crystal  space group  system  method  remark  result
HfWC (11-20)  P3m1  t_film = 7.7 Å  r2SCAN meta-GGA  -  mean nearest-neighbor separation 2.108 angstrom; film thickness t from the outermost nuclear positions 6.322 angstrom; shortest interatomic distance d_min 2.002 angstrom
SbGaSe₂Te  C2/m  sheet, 1 ML  r²SCAN+rVV10  -  D(E) averaged from about 0.2 eV below to about 0.2 eV above EF 0.280 states/eV per atom
ordered Mg₀.₂₅Zn₀.₇₅S₀.₇₅Se₀.₂₅ (010)  Cm  t_film = 3.9 Å  PBE+D3  doubtful: it includes the strain energy of another functional's geometry  surface energy γ 0.59 J m⁻²
Ba2BiPbO6  C2/m  -  MS2  doubtful: it includes the strain energy of another functional's geometry  mixing enthalpy with respect to C2/m BaBiO₃ and C2/m BaPbO₃ -10.87 meV/atom